trigonal ordered Sn0.25Si0.75 (P3m1), (11-20)-oriented surface, H-terminated 10.0 Å slab by PBE -> ionization potential 4.5 eV
SiSn (F-43m), (110) surface, 4.3 Å film, hydrogen-capped by PBEsol -> ionization potential 5.0 eV